compound  space group  functional  elastic shear modulus [GPa]  Young's modulus [GPa]
monoclinic RbPd2As2  C2/m  DFT-r2SCAN  13  35
tetragonal Sc2ZrSi2  P4/mbm  DFT-r2SCAN  70  172
orthorhombic Ce4Ni3N7  Immm  r²SCAN+rVV10  103  265
Ba2GeN2  P42/mbc  DFT-r2SCAN  19  52
monoclinic NdCuS2  P21/c  DFT-r2SCAN  42  108
monoclinic BiNbO5  P21/c  DFT-r2SCAN  55  142
ThRh2As  P21/c  r²SCAN+rVV10  35  96
cubic FeCoAlSi  F-43m  DFT-r2SCAN  137  339
cubic silver ditungstate (Ag2W2O7)  Fd-3m  r²SCAN+U  109  274
tetragonal Nb4WReB4  P4/m  DFT-r2SCAN  204  497
trigonal Ca6Ag2SbTe9  P-31m  DFT-r2SCAN  6  17
tetragonal Ga2PBr3  I-42d  DFT-r2SCAN  13  33
tetragonal Sr5Ga2Ge  I4/mcm  DFT-r2SCAN  15  39
sulvanite-type Cu3VTe4  P-43m  r²SCAN+rVV10  22  56
orthorhombic K6Bi2O  Amm2  r²SCAN+rVV10  9  21
triclinic Li2InGaSi2Te2Se6  P1  r²SCAN+rVV10  14  35